Magnesium substituting for silicon paired with interstitial lithium in α-quartz SiO2 (in its lowest form at each charge) was studied in DD-r2SCAN (remark: the spin is unsure; the supercell may bias an open shell's anisotropy; not checked against measurements), where its min eig(P_ij), elastic dipole tensor, q = +1, E_F − E_VBM = 0 (positive for expansion) equals 0.8 eV, its elastic dipole tensor, middle principal component, q = +1, E_F at VBM, positive if the defect expands the lattice equals 3.5 eV and its P_1 in the +1 charge state for E_F = E_v (elastic dipole principal values ordered P_1 ≥ P_2 ≥ P_3, positive for dilatation of the crystal) equals 8.7 eV.
an O vacancy with added 2 F near the interface of monoclinic HfO2(001) on amorphous SiO2 (6.2 Å into the amorphous SiO2 from interface 1) was studied in DFT-HSE06 (remark: one site in one model; includes a wider rearrangement of the stack; not checked against measurements), where its binding energy (positive if bound) relative to 2 free F atoms (Fermi level at the VBM of monoclinic HfO2) equals 2.76 eV and its binding energy (positive if bound) relative to 2 free F atoms (Fermi level at mid-gap of monoclinic HfO2) equals 8.44 eV.
An O atom (bonded to 1 Ga and 2 Zn; 3.04 Å from the defect) at an O vacancy with one H 3.8 Å away (charge -1; as H on metal; the missing O was bonded to 3 Ga; the metals nearest to the vacant site are Ga at 1.4 Å, In at 2.1 Å, Zn at 2.4 Å, Ga at 3.3 Å and Ga at 3.4 Å) in amorphous 1:3:2 indium-gallium-zinc oxide was studied in HSE06 on r2SCAN geometries (remark: such values missed their lab check; a learned potential made the glass; metals trap two of the electrons, and in HSE06 such forms are almost never as stable as charge +1), where its ¹⁷O C_Q equals 5.40 MHz.
gaseous SiH3(NC4H8) (name: (pyrrolidino)silane) was studied in binary-encounter-Bethe (BEB) theory on G0W0 levels//ωB97X-D3(BJ) (remark: not checked against measurements), where its total electron impact ionisation cross-section at 10 eV equals 0.200 Å², its total electron impact ionisation cross-section at 12 eV equals 0.526 Å², its total electron impact ionisation cross-section at 15 eV equals 2.49 Å², its total electron impact ionisation cross-section at 20 eV equals 6.50 Å², its total electron impact ionisation cross-section at 30 eV equals 12.4 Å² and its total electron impact ionisation cross-section at 50 eV equals 16.9 Å².
Within RPBE on r2SCAN+rVV10 geometries, a shorted capacitor of polar (Pca21) Hf0.5Zr0.5O2 (001) between O-ended RuO2(100) electrodes (8 cation planes thick, ordered alloy, rutile RuO2 strained to fit the film, abrupt single-domain model, polarization counted from cubic fluorite, with 1/2 O added for each outermost cation at its top interface, polarized toward the top interface) (remark: not checked against measurements; sensitive to spin in the reference capacitor; the reference film became distorted at an interface) is found to have an electron barrier shift ΔΦ_e at the upper interface (nonstoichiometric minus stoichiometric) of 1.80 eV.
Within r2SCAN on r2SCAN+rVV10 geometries, an Al atom (bonded to 3 O, and to O of the surface) of intact adsorbed Al(OiPr)3 on hydroxylated α-Al2O3(0001), with 15.3 bridging OH per nm² (coverage 0.73 per nm²) is found to have a ground-state Bader charge of Al of 2.48 e, a Bader charge on Al in the core-hole state, including the charge of the hole of 2.96 e and a Bader electron gain ΔN of the adsorbate in response to core ionization (overestimates the transferred charge) of 0.17.
Intact adsorbed SiCl4 on AlN(10-10) slab with each top Al terminated by a single NH2 and each top N by a single H (coverage 1.08 per nm²) was studied in r2SCAN on r2SCAN+rVV10 geometries, where its adsorption-induced vacuum level shift ΔE_vac (relative to the surface without adsorbate) equals 2.50 eV.
A Si atom (in Cl5Si2; bonded to 2 Cl and Si, and to O of the surface) of the adsorbed product of the step O-H* + Si2Cl6 → O-Si(SiCl3)Cl2* + HCl (SiCl3 = trichlorosilyl) on Si0.5Ge0.5(100) with every Si–Ge dimer saturated by OH (on Si) and H (on Ge), adjacent dimers in a row oppositely oriented (coverage 0.82 per nm²) was studied in r2SCAN on r2SCAN+rVV10 geometries (remark: one random arrangement of the alloy; the product may have lower forms), where its ground-state Bader charge of Si equals 2.29 e, its Bader charge on Si in the core-hole state, including the charge of the hole equals 1.65 e and its Bader electron gain ΔN of the adsorbate in response to core ionization (overestimates the transferred charge) equals 0.28.
the reaction HF* → F* + H* on Si-terminated IrSi(011) (axes b < a < c) precovered with 10.2 F per nm² (1.57 nm² cell) was studied in optB88-vdW//rev-vdW-DF2 (remark: the same calculation in rev-vdW-DF2 missed its lab check on clean surfaces' barriers; the surface itself rearranges; the layer rearranges into a lower form than its reference; an adsorbed state may be short-lived; the layer has a lower arrangement that the search missed; counts from the reactant's rearranged layer; the search may have missed a lower arrangement of the layer; may include a further rebuilding of the surface), where its activation energy from the adsorbed reactant equals 0.86 eV.
Within DFT-HSE06, zinc substituting for silicon in 4H-SiC (on the hexagonal site of Si, net spin 1 μB at charge -1 and 0 μB at charge -2) (remark: from an extrapolated curve; such barriers missed their lab check, and real ones can be far lower) is found to have a classical hole capture barrier at charge -2 from the configuration coordinate diagram of 0.85 eV.
Within ωB97X-D3(BJ), In(OH)2F + H2O → In(OH)3 + HF (gas-phase protonolysis) is found to have an internuclear separation of the reacting In–F bond in the first reactant of 1.95 Å, a BO_Mayer(In–F) of the reacting bond in reactant 1 of 0.83, a q(In) (Hirshfeld, reactant 1) of 0.88 e, a reacting H-O bond distance in reactant 2 of 0.96 Å and a Mayer's bond order for the reacting hydrogen-oxygen bond in the second-listed reactant of 1.00.
Within DFT (LDA), monoclinic (P21/c) Hf0.5Zr0.5O2 with La on 3.12% of cation sites and H on 1.56% of anion sites (stress-free, one quasi-random Zr16Hf15LaO63H cell) (remark: not checked against measurements) is found to have an orientationally averaged ε_∞ of 5.16.
an isolated pair of neutral Fe and Ge atoms (lowest electronic state found, head-on collision, by centre-of-mass energy) was studied in scalar-relativistic CCSD(T) (remark: not checked against measurements; a point of its curve is missing), where its minimum internuclear distance at a collision energy of 100 eV equals 0.996 Å.
A Zn atom (bonded to 4 O; 2.93 Å from the defect) at an O vacancy (charge +2; the missing O was bonded to 2 In and 2 Zn; nearest metals Zn at 2.3 Å, Zn at 2.4 Å, In at 2.5 Å, In at 2.6 Å and Zn at 2.9 Å) in amorphous indium zinc oxide with an atomic In:Zn ratio of 1:3 was studied in DFT-r2SCAN (remark: not checked against measurements; a learned potential made the glass; without the cell's charged background, about 0.2 eV higher per unit of positive charge; with the core hole its sign may differ), where its Zn 1s binding energy shift in the initial-state approximation, relative to the Zn mean in the pristine film equals 0.10 eV and its defect-induced initial-state shift in the Zn 1s binding energy of the same atom equals -0.04 eV.
Within LAK on r2SCAN geometries, an O atom (bonded to 2 In and 2 Zn; 2.51 Å from the defect) at interstitial H (charge -1; as a hydroxyl; nearest metals Zn at 2.5 Å, Zn at 2.6 Å, Zn at 2.6 Å, In at 2.7 Å and In at 2.8 Å) in amorphous indium zinc oxide with an atomic In:Zn ratio of 2:1 (remark: such values missed their lab check; a learned potential made the glass; it may ionize in a larger cell; metals trap two of the electrons, and in HSE06 such forms are almost never as stable as charge +1) is found to have a ¹⁷O C_Q of -2.02 MHz.
the transition state of the gas-phase protolysis Ru(C2H5)Cp(CO)2 + PH3 → Ru(PH2)Cp(CO)2 + C2H6 (singlet path) was studied in ωB97X-D3(BJ), where its Ru-C distance (breaking bond) equals 2.20 Å, its Ru–C Mayer BO (bond being broken) equals 0.73, its H-P distance (breaking bond) equals 1.81 Å, its H–P Mayer BO (bond being broken) equals 0.37, its forming Ru–P bond length equals 2.45 Å and its Mayer bond order of the developing ruthenium–phosphorus bond equals 0.70.
an As vacancy near the interface of Al0.25Ga0.75As strained in-plane to the GaAs(001) lattice (7.8 Å into the Al0.25Ga0.75As from interface 2, at a site bonded to 1 Al + 3 Ga) was studied in DFT-HSE06 (remark: one site in one model; one charge is only metastable; this method missed its lab check), where its ε_vert(+2→+1) − E_VBM(GaAs) equals 0.38 eV, its Franck-Condon relaxation energy in charge state +1 after the vertical transition from +2 equals 0.69 eV and its ΔQ = (Σ m_i ΔR_i²)^½ between charge states +2 and +1 equals 10.3 amu^½ Å.
the reaction RhCp(CO)2* → Rh(cyclo[CCHCHCHCH])(CO)2* + H* on Rh(211) precovered with 1.7 (Cp) per nm² (1.78 nm² cell) was studied in optB88-vdW//rev-vdW-DF2 (remark: the same calculation in rev-vdW-DF2 missed its lab check on clean surfaces' barriers; the layer rearranges into a higher form than its reference, and a lower one may exist; an adsorbate's ring lies on the surface, and has nearly left its metal; the search may have missed a lower arrangement of the layer; the barrier may be too low, as DFT didn't follow the whole path; DFT didn't follow the whole path; the saddle is mainly another motion than the bond's breaking), where its activation energy from the adsorbed reactant equals 0.69 eV.
A Ga atom (with a share of the trapped electrons; neighbours O at 1.85, 1.96 and 2.31 Å; nearest metal Zn at 2.47 Å; 2.63 Å from the defect) at an O vacancy holding one H (charge -1; as H on metal; the missing O was bonded to 2 Ga and 1 Zn; nearest metals Ga at 1.9 Å, Zn at 2.1 Å, Ga at 2.6 Å, Zn at 3.0 Å and Zn at 3.1 Å) in amorphous gallium zinc oxide with an atomic Ga:Zn ratio of 1:1 was studied in DFT-r2SCAN (remark: a learned potential made the glass; metals trap two of the electrons), where its change in atomic-sphere s occupancy Δn_s (same atom, with the defect minus without) equals 0.20.
Within rev-vdW-DF2, the reaction MoH2Cp2* → MoH2(cyclo[CCHCHCHCH])(Cp)* + H* on Si-terminated tetragonal MoSi2(112) precovered with 19.4 Mo per nm² (1.65 nm² cell) is found to have a d_TS(C-H), breaking bond of 1.51 Å, a TS imaginary mode frequency with a frozen slab (absolute value) of 1060 1/cm, a total net Bader charge of the adsorbed species in the TS geometry of -2.06 e and a ZPE correction to E_a,fwd of -0.21 eV.
N vacancy close to the GaN(1-100)/Si3N4 interface (1.6 Å into the GaN from interface 2, at a site bonded to 4 Ga) was studied in DFT-HSE06 (remark: one site in one model; shallow levels aren't counted), where its charge state with minimum formation energy at the GaN VBM equals 3 e and its thermodynamically stable charge state at E_F = E_CBM in GaN equals -1 e.
the aqueous cleavage of the Si-O bond of Si(OH)2F-OH by HF2⁻ with NH4⁺ (3 further explicit waters, etchant at 1 mol/L, its parts already together, associative path) was studied in r2SCAN-D4/SMD//B3LYP-D4 (remark: this method missed its lab check; in ωB97M-V/SMD it lies below a neighboring minimum, so is no barrier from that side), where its TS2 free energy referenced to the free reactants (H-transfer step, T = 25 °C) equals 2.5 kJ mol⁻¹.
Within DFT-r2SCAN, Cr at the symmetric [1-100] tilt grain boundary with (11-22) boundary plane in hcp Ru (one solute atom per 0.95 nm²) (remark: not checked against measurements; the host has moments that may be an artifact) is found to have a surface binding energy of the solute relative to a substitutional site in bulk Ru, negative for binding, at the most stable site on either fracture surface of -0.47 eV.
Within DFT-PBEsol, Ta3 cluster on Pt(111) (lowest form found, unreacted with the surface) (remark: the same calculation in r2SCAN+rVV10 missed its lab check; rests on an intact structure that is metastable against reacting with the surface) is found to have an energy per atom to break the cluster up completely into isolated adatoms on the surface of -0.45 eV, an energy to remove one atom from the cluster as an isolated adatom of -0.50 eV, an energy per atom above the bulk-metal reference of 0.66 eV and an average binding energy per atom of the supported cluster, free-atom reference (positive = bound) of 8.27 eV.
Within rev-vdW-DF2, W(CH3)6 on tetragonal WSi2(112), Si-terminated, precovered with CH3 (4.8 nm⁻²) (1.24 nm² cell) (remark: this method missed its lab check on clean surfaces) is found to have an adsorbate binding energy (negative = attractive) of -0.35 eV and a ΔE_ads relative to the clean surface (positive = weaker adsorption) of 0.24 eV.
an extra F atom in amorphous Ti47N33O20 (mean over cells, without zero-point energy) was studied in PBEsol on rescaled r2SCAN geometries (remark: not checked against measurements; a site's energy may be too low, if the glass itself settled; a most stable site has a host atom moved to another place, and a lower one may have been missed; the glass itself settled at a site, which makes this unsure; the glass itself settled at a saddle, which makes this unsure; a cell of the glass isn't fully settled; the settled glass's own saddles weren't calculated, which makes the barrier unsure; for H in metallic glasses such barriers are mostly above the measured ones; a learned potential made the glass), where its diffusion energy barrier equals 2.76 eV.
An O atom (bonded to 1 Ga and 3 Zn; 3.59 Å from the defect) at interstitial H (charge -1; as a hydroxyl; nearest metals Zn at 2.6 Å, Ga at 2.7 Å, In at 2.7 Å, In at 2.7 Å and Zn at 3.1 Å) in amorphous 2:1:1 indium-gallium-zinc oxide was studied in DFT-r2SCAN (remark: such values missed their lab check; a learned potential made the glass; it may ionize in a larger cell; metals trap two of the electrons, and in HSE06 such forms are almost never as stable as charge +1), where its ¹⁷O C_Q equals -2.26 MHz and its η_Q equals 0.21.
Within PBEsol on HSE06 geometries, gold substituting for indium in c-In2O3 (charge +1, spin 1/2, on the In site with 6 O at a mean 2.18 Å, about Ci symmetry, nucleus: Au with 6 O at 2.03 to 2.27 Å, part of the defect and with the most spin) (remark: this charge is never the stable one) is found to have an atomic spin population (Voronoi partitioning) of 0.352 electrons.
Within LAK with a full core hole on r2SCAN geometries, an O atom (neighbours Ga at 1.80 Å (which has 4 O), Zn at 1.89 Å (4 O), Zn at 1.95 Å (4 O)) in amorphous 1:3:6 indium-gallium-zinc oxide (defect-free, quenched sample 8, 1 eV broadening, energy scale calibrated to ZnO's measured peak) (remark: not checked against measurements; a learned potential made the glass) is found to have a X-ray absorption cross-section σ at O K-edge peak 1 of 5 of 1.03 Mb, an O K-edge XANES peak height (absolute cross section, 2nd of 5 peaks) of 0.88 Mb, a photoabsorption cross-section σ at the 3rd of 5 O K-edge peaks of 0.53 Mb, a cross section at the 4th of 5 maxima in the O K-edge XANES of 0.42 Mb and a cross section at the 5th of 5 maxima in the O K-edge XANES of 0.41 Mb.
Within r2SCAN-D4//ωB97X-D3(BJ), GeH3OCH3 + CH3OH → GeH2(OCH3)2 + H2 (gas-phase protonolysis) (remark: the same calculation in ωB97M-V missed its lab check on activation energies) is found to have a H(TS) − H(separated reactants) at 298 K on the singlet (S = 0) surface of 120.4 kJ mol⁻¹.
Within DFT-r2SCAN, an O atom (bonded to 1 In, 1 Ga and 1 Zn; 2.71 Å from the defect) at interstitial H (charge -1; as H on metal; nearest metals Zn at 1.8 Å, In at 1.9 Å, Ga at 2.9 Å, Zn at 2.9 Å and In at 3.1 Å) in amorphous In-Ga-Zn oxide (In:Ga:Zn = 1:4:1) (remark: such values missed their lab check; a learned potential made the glass; usually not the lowest form at this charge) is found to have a ¹⁷O C_Q of 5.03 MHz and a η_Q of 0.26.
Within LAK on r2SCAN geometries, an In atom (bonded to 6 O at 2.06 to 2.49 Å) in amorphous 10:1:1 indium-gallium-zinc oxide (defect-free, quenched sample 7) (remark: such values missed their lab check, which had only other elements; a learned potential made the glass) is found to have a ¹¹⁵In NMR quadrupolar coupling parameter C_Q of -166 MHz.